Simulation summary

Formula; System; Functional; Remark; Result
HCl adsorbed on Ir(111) precovered with 5.8 O per nm²; 1.03 nm² cell; rev-vdW-DF2; an adsorbed state may be short-lived; "shortest bond from adsorbate Cl to surface Ir 2.59 Å; Cl-H bond length within the adsorbate 1.31 Å"
gas-phase negative ion formation via e⁻ + TiH3 → TiH2 + H⁻; -; ωB97M-V//ωB97X-D3(BJ); not checked against measurements; thermochemical threshold energy at 0 K 1.76 eV
F at the Σ3 (111)[1-10] symmetric tilt grain boundary in bcc Mo; one solute atom per 0.69 nm²; r²SCAN; not checked against measurements; free-surface segregation energy from a substitutional site in bulk Mo (negative if bound) (solute at its most stable site on either fracture surface) -5.46 eV
a 6-atom Rh cluster on bare GaN(10-10); lowest heaped or upright form; r2SCAN+rVV10; -; "shortest Rh-Rh distance within the cluster 2.35 Å; shortest distance to a surface N atom 1.96 Å; net Bader charge on the cluster 0.11 e; net Hirshfeld spin moment on the cluster 3.9 μB; adhesion energy against the free cluster frozen in this shape (positive if bound) 10.76 eV"
one Mn atom on free-standing monolayer 1T-ZrS2 with two S vacancies, one in each face and as close as they can be; -; rev-vdW-DF2 on r2SCAN+rVV10 geometries; "the same calculation in r2SCAN+rVV10 missed its lab check; includes a lasting relaxation of the sheet; the empty opening is metastable"; "binding energy (at its deepest site, against the free atom, positive if bound) 2.96 eV; energy relative to the free atom (at the transition state for passing through) -1.73 eV; energy relative to an adatom on the pristine sheet (at its deepest site) -0.01 eV; energy relative to an adatom on the pristine sheet (at the transition state for passing through) 1.22 eV"
symmetric tilt boundary on the (11-26) plane of hcp titanium, rotation axis [1-100]; -; r²SCAN; "this method missed its lab check; a lower structure may exist"; "grain boundary energy 0.76 J/m²; excess volume per area 0.14 Å"
EtCOOH adsorbed on a free monolayer of MoS2; coverage 0.72 per nm², intact; r2SCAN+rVV10; -; "net Bader charge on the adsorbate -0.01 e; vacuum level shift on adsorption -0.10 eV"
a-InGaZnO4 cooled at a rate of 3 × 10¹² K/s; "Zn atom (bonded to 4 O; to 5 O without the defect; 2.45 Å from the defect) at interstitial H (charge -1; as H on metal; nearest metals In at 1.7 Å, Zn at 2.5 Å, Ga at 2.7 Å, Ga at 2.7 Å and Ga at 3.6 Å)"; r²SCAN; "such values missed their lab check; a learned potential made the glass; usually not the lowest form at this charge; includes a lasting rearrangement of the glass"; "quadrupole coupling C_Q of ⁶⁷Zn 29.8 MHz; field-gradient asymmetry η 0.32"
an isolated pair of neutral Ni and La atoms; lowest electronic state found, spin-unrestricted; scalar-relativistic r2SCAN; -; "expectation value of S² (0.3 Å apart) 0.75; expectation value of S² (0.35 Å apart) 0.75; expectation value of S² (0.4 Å apart) 0.75; expectation value of S² (0.45 Å apart) 3.76; expectation value of S² (0.5 Å apart) 8.75; expectation value of S² (0.6 Å apart) 3.76"
Ru on free-standing 1L h-BN with a V_B whose 3 under-coordinated rim atoms are replaced by O; -; rev-vdW-DF2 on r2SCAN+rVV10 geometries; "not checked against measurements; assumes that the spin changes freely"; barrier to pass through the sheet from where it lands 1.88 eV
aqueous Al(OH)2(H2O)-OAl(OH)2(H2O) + HCl reaction (Al–O cleavage, Al2O3 cluster model); route starting with metal binding of the new group, in 1 M pre-associated etchant with 3 extra explicit solvent waters; LC-ωPBE-D3(BJ)/SMD//B3LYP-D4; "this method missed its lab check; includes the metal's uptake of water; the metal may hold too few waters; forms with a further bridge, which can be much lower, were left out"; "Gibbs energy of the reactant complex relative to the separated reactants (25 °C) -52.5 kJ/mol; Gibbs energy of the first transition state relative to the separated reactants (Al-Cl forms, 25 °C) -7.7 kJ/mol; Gibbs energy of the intermediate relative to the separated reactants (with the bond whole and a new group other than water on the metal, 25 °C) -35.3 kJ/mol; Gibbs energy of the second transition state relative to the separated reactants (Al-O breaks, 25 °C) 5.3 kJ/mol; Gibbs energy of the product complex relative to the separated reactants (25 °C) -17.8 kJ/mol"
hydroxylated (-111) surface of monoclinic ZrO2, with 4.5 bridging OH groups per nm²; Hf(NO3)4 adsorbed, lateral cell area: 1.33 nm²; r2SCAN+rVV10; "includes a rearrangement of the surface; the adsorbed molecule has a nearly broken bond"; "shortest distance from the molecule's Hf to the surface's O 2.09 Å; shortest distance from the molecule's O to the surface's Zr 2.30 Å; shortest distance from the molecule's O to the surface's H 1.79 Å; elongation of the molecule's most stretched Hf-O bond on adsorption 63 %; net Bader charge of the adsorbed molecule -0.28 e"
AlN(0001) with three NH2 and one NH3 per four surface Al atoms; reaction N-H* + SiMe3(NMe2) → N-SiMe3* + HNMe2 (SiMe3(NMe2) = (dimethylamino)trimethylsilane), lateral cell area: 1.00 nm²; optB88-vdW//r2SCAN+rVV10; "not checked against measurements; the polar slab has an unscreened field"; "reaction energy (from the separated reactants to the adsorbed products) 0.04 eV; reaction energy (from the separated reactants to the separated products) 0.61 eV; desorption energy of the gaseous product 0.56 eV"
C in place of N at the 180° domain wall on (21-30) in wurtzite AlN; an IDB* with a kink every 2½ cells, whose step moves those kinks, at +2% biaxial strain across the polar axis, charge -1, one defect per 82 Å² of wall; HSE06 on r2SCAN+rVV10 geometries; "not checked against measurements; uncorrected for its images' field, which can attract the wall"; "barrier for the wall to step through the defect (easier direction) 0.668 eV; barrier for the wall to step through the defect (harder direction) 0.669 eV; highest overall climb for the wall to pass the defect (easier direction) 0.849 eV; highest overall climb for the wall to pass the defect (harder direction) 0.861 eV"
fluorinated α-Al2O3(0001), with 15.3 F per nm²; ligand transfer F* + Si(CH3)4 → CH3* + SiF(CH3)3, which hands CH3 to a top Al atom (originally bonded to 3 O and 3 F), 1.37 nm² cell; r2SCAN+rVV10; not checked against measurements; "adsorption energy before reaction (negative if bound) -0.27 eV; reaction energy (from the separated reactants to the separated products, in the surface's lowest form found) 1.32 eV"
perovskite SrTiO3 with 1 Al for Ti and 1 Nb for Ti in 4 formula units; lowest arrangement found, stress-free, space group P4/m, pseudocubic axes a ≤ b ≤ c; r2SCAN+rVV10; "this method missed its lab check; omits the quantum motion that keeps real SrTiO3 non-polar"; "soft-mode frequency along a 97 cm-1; soft-mode frequency along b 97 cm-1; soft-mode frequency along c 89 cm-1; soft-mode share of the ionic permittivity along a 0.58; soft-mode share of the ionic permittivity along b 0.58; soft-mode share of the ionic permittivity along c 0.89"